Simulation summary

According to r2SCAN meta-GGA, the V_Si–Br complex in rhodium monosilicide (RhSi) (space group Pnma) (Br coordination: 6 Rh + 4 Si) has a closest Br-Rh contact of 2.51 Å, a closest Br-Si contact of 2.86 Å and an off-centre distance of bromine from the closest ideal silicon site (vacated) of 0.12 Å.